DFT results

| Crystal | Space group | Case | Functional | Distance of its best site from the core's centre [Å] |
|---|---|---|---|---|
| iridium | Fm-3m | H_i at the 1/2⟨110⟩ 60° dislocation, b = 1/2⟨110⟩, ξ ∥ ⟨110⟩, (111) glide plane, defect repeated periodically every 8.1 Å along the line | PBEsol | 2.7 |